Computed values

Q: What does MACE-MPA-0 (machine-learned potential) give for AsP4TaO10 (space group Pc, No. 7)?
A: The Hill shear modulus is 17.84 GPa and the E_Hill is 46.76 GPa.